Calculated properties

| crystal | theory | remark | activation barrier with respect to the separately adsorbed reactants [eV] |
|---|---|---|---|
| the reaction H2O* + Cl* → HCl* + OH* on Cu(111) | optB88-vdW//rev-vdW-DF2 | the same calculation in rev-vdW-DF2 missed its lab check | 1.10 |